Calculated properties

Within r2SCAN, Cl on Te's site next to interstitial H in ZnTe in F-43m (in its lowest form at each charge) (remark: not checked against measurements) is found to have a relaxation volume ΔV_rel of the 0 charge state of -3.2 Å^3, a (dE_f/dε_∥)_min over orientations, (001) biaxial strain, tension positive, q = 0 of -33 meV/%, a (dE_f/dε_∥)_max over orientations, (001) biaxial strain, tension positive, q = 0 of 93 meV/%, a strain derivative of the defect formation energy for uniaxial stress along [110] (tensile strain positive), charge state 0, minimum over defect orientations of -16 meV/% and a strain sensitivity of the defect formation energy under [110] uniaxial tensile stress, signed maximum over orientations (q = 0) of 71 meV/%. Within G0W0@ωB97X-D3(BJ)//ωB97X-D3(BJ), gaseous Ph (name: phenyl radical) (remark: not checked against measurements) is found to have a binding energy of occupied level 1 counted down from the HOMO, degenerate levels counted once of 9.4 eV, a binding energy of occupied level 2 counted down from the HOMO, degenerate levels counted once of 9.5 eV, a binding energy of occupied level 3 counted down from the HOMO, degenerate levels counted once of 9.6 eV, a binding energy of occupied level 4 counted down from the HOMO, degenerate levels counted once of 12.8 eV, a binding energy of occupied level 5 counted down from the HOMO, degenerate levels counted once of 12.9 eV and a binding energy of occupied level 6 counted down from the HOMO, degenerate levels counted once of 13.4 eV.